First-principles data

| Compound | Space group | Functional | Remark | Result |
|---|---|---|---|---|
| Li₃Se₂TaTe₂ | Cmm2 | GGA-PBEsol | - | hole effective mass mh* harmonically averaged over directions 1.101 m₀; G_VRH 4.55 GPa; Hill Young's modulus EH 11.72 GPa; Hill-averaged Poisson ratio 0.287; longitudinal wave velocity of the polycrystalline aggregate 1.958 km/s |
| Na₂O₆SnTe | R3̄ | GGA-PBEsol | - | hole effective mass mh* harmonically averaged over directions 3.258 m₀; G_VRH 71.23 GPa; Hill Young's modulus EH 182.4 GPa; elastic stiffness coefficient c11 260.6 GPa; elastic stiffness coefficient c12 89.77 GPa |
| BeNaP | P4/nmm | rSCAN | - | hole effective mass mh* harmonically averaged over directions 0.379 m₀ |
| Al₇N₂P₅ | R3m | r²SCAN | - | hole effective mass mh* harmonically averaged over directions 0.470 m₀ |
| Al₃As₂N | Cmc2₁ | LDA | - | hole effective mass mh* harmonically averaged over directions 0.491 m₀; ΔE_mix vs. P63mc AlN and P63mc AlAs 122.6 meV per atom |
| KBC | P63/mmc | LAK | - | hole effective mass mh* harmonically averaged over directions 0.521 m₀ |
| CCuNSe | R3m | vdW-DF-cx | - | hole effective mass mh* harmonically averaged over directions 0.553 m₀; G_VRH 10.48 GPa; Hill Young's modulus EH 29.06 GPa; elastic stiffness coefficient c11 44.16 GPa; elastic stiffness coefficient c12 28.70 GPa |
| As₂Ca₂Sr | P3̄m1 | GGA-PBEsol | - | hole effective mass mh* harmonically averaged over directions 0.493 m₀; G_VRH 21.70 GPa; Hill Young's modulus EH 55.04 GPa; elastic stiffness coefficient c11 72.25 GPa; elastic stiffness coefficient c12 32.59 GPa |
| HfO₈Zn₆ | Fm3̄m | r²SCAN | - | hole effective mass mh* harmonically averaged over directions 0.870 m₀ |
| BiBr₆CsIn₂ | R3 | GGA-PBEsol | - | hole effective mass mh* harmonically averaged over directions 0.761 m₀; elastic stiffness coefficient c11 12.76 GPa; elastic stiffness coefficient c12 12.09 GPa; elastic stiffness coefficient c13 11.49 GPa; elastic stiffness coefficient c33 17.39 GPa; elastic stiffness coefficient c44 4.71 GPa |
| K3Ag3Sb2 | R-3m | HSE06 | doubtful | hole effective mass mh* harmonically averaged over directions 0.738 m₀ |
| Cs2KMoBr4F2 | I4/mmm | HSEsol | doubtful | hole effective mass mh* harmonically averaged over directions 3.448 m₀ |
| Ga₂Se₂Zn | R3̄m | GGA-PBEsol | - | hole effective mass mh* harmonically averaged over directions 0.169 m₀; G_VRH 10.34 GPa; Hill Young's modulus EH 26.68 GPa; elastic stiffness coefficient c11 69.90 GPa; elastic stiffness coefficient c12 17.91 GPa |
| Ca3Sn2O7 | Cmmm | AM05 | - | hole effective mass mh* harmonically averaged over directions 1.072 m₀ |
| S₅SeSn₂Zr | P3m1 | rVV10 | - | hole effective mass mh* harmonically averaged over directions 0.324 m₀; G_VRH 21.47 GPa; Hill Young's modulus EH 53.97 GPa; elastic stiffness coefficient c11 116.0 GPa; elastic stiffness coefficient c12 31.23 GPa |
| ZnGa2S2Te2 | C2 | HISS | doubtful | hole effective mass mh* harmonically averaged over directions 0.308 m₀ |